{"compound": "NiCp2 adsorbed on Ir(111), with a quarter layer of O in fcc hollows (2×2)", "system": "molecular adsorption, coverage 0.98 nm⁻²", "method": "vdW-DF2", "remark": "not checked against measurements; partly dissociated, with a bond stretched by over 18%", "adsorption energy (negative if bound) [eV]": -0.93}
{"compound": "amorphous Ta2O5 film surface with an areal OH density of 4.7/nm²", "system": "MoF6 adsorbed, 1.27 nm² supercell, gas pressure 10 Pa", "method": "transition-state theory on rev-vdW-DF2//r2SCAN+rVV10", "remark": "not checked against measurements; includes a surface proton's move; one patch of a glass that a learned potential made; the slab has a lower form", "log10 of the equilibrium fractional coverage by the intact molecule, ignoring reactions (250 °C)": -1.8}